First-principles data

short-circuited MoSi₂(110)/wurtzite AlN(0001)/MoSi₂(110) capacitor, 8 cation planes thick, tetragonal MoSi2 strained to fit the film, abrupt single-domain model, polarized from bottom to top, with one N vacancy in the outermost layer at the top interface, one per 75 Å², neutral cell
functional: PBEsol on r2SCAN+rVV10 geometries
remark: not checked against measurements; an electrode reconstructed
vacancy formation energy E_f (N₂ reference at 0 K, no correction): 3.20 eV

shorted MIM capacitor with a wurtzite Al₀.₆₇Sc₀.₃₃N(0001) dielectric and Mo(110) electrodes, 8 cation planes thick, ordered alloy with zigzag chains of the rarer cation, bcc Mo strained to fit the film, abrupt single-domain model, polarized from bottom to top, with one N vacancy in the outermost layer at the bottom interface, one per 83 Å², neutral cell
functional: PBEsol on r2SCAN+rVV10 geometries
remark: not checked against measurements
vacancy formation energy E_f (N₂ reference at 0 K, no correction): 2.25 eV

orthorhombic (Pca2_1) HfO₂(111) ferroelectric capacitor with Ru(0001) electrodes at zero bias, 6 cation planes thick, hcp Ru strained to fit the film, abrupt single-domain model, polarization counted from cubic fluorite, polarized from bottom to top, with one O vacancy just under cation plane 6 from the bottom (by its place in the cubic fluorite), on a site that is fourfold in the bulk, one per 45 Å², neutral cell
functional: PBEsol with a finer k-mesh on r2SCAN+rVV10 geometries
remark: not checked against measurements; the vacancy moved to another sort of site, and these values are for that one
vacancy formation energy E_f (O₂ reference at 0 K, no correction): 3.96 eV

ferroelectric orthorhombic (Pca2_1) Hf₀.₅Zr₀.₅O₂(111) sandwiched between short-circuited Ir(111) electrodes, 6 cation planes thick, ordered alloy, fcc Ir strained to fit the film, abrupt single-domain model, polarization counted from cubic fluorite, polarized from bottom to top, with one O vacancy in the outermost layer at the bottom interface, one per 45 Å², neutral cell
functional: RPBE on r2SCAN+rVV10 geometries
remark: not checked against measurements
vacancy formation energy E_f (O₂ reference at 0 K, no correction): 2.42 eV